Calculated properties

According to r2SCAN meta-GGA, a Zn atom (neighbours O at 2.03, 2.04, 2.07 and 2.22 Å; H at 1.71 Å; nearest metal Zn at 3.08 Å; 1.71 Å from the defect) at interstitial H (charge -1; as H on metal; nearest metals Zn at 1.7 Å, In at 1.9 Å, Zn at 2.6 Å, Zn at 3.4 Å and Ga at 3.4 Å) in amorphous InGaZnO4 (remark: not checked against measurements; a learned potential made the glass; usually not the lowest form at this charge; without the cell's charged background, about 0.2 eV higher per unit of positive charge; with the core hole its sign may differ) has a Zn 1s binding energy shift in the initial-state approximation, relative to the Zn mean in the pristine film of 0.39 eV and an initial-state chemical shift of the Zn 1s XPS binding energy from the same atom's defect-free value of 0.42 eV.